When an O atom (bonded to 3 Ga; to 1 In and 3 Ga without the defect; 2.44 Å from the defect) at an O vacancy (charge +2; the missing O was bonded to 1 In and 2 Ga; nearest metals Ga at 2.1 Å, In at 2.2 Å, Ga at 2.4 Å, Zn at 3.0 Å and Ga at 3.0 Å) in amorphous InGaZnO4 (cooled at 270 K/ps) is calculated with HSE06 on r2SCAN geometries (remark: such values missed their lab check; a learned potential made the glass; includes a lasting rearrangement of the glass), the electric quadrupole coupling constant C_Q of the O-17 nucleus is 3.85 MHz.